Simulation summary

r2SCAN meta-GGA predicts that Ru4FeTa3 in No. 47 has a closest Ta–Ru contact distance of 2.59 Å and a closest Fe–Ru contact distance of 2.70 Å.
r²SCAN+rVV10 predicts that UTl4Se5 in No. 87 has a closest U–Se contact distance of 2.63 Å and a closest Tl–Se contact distance of 3.10 Å.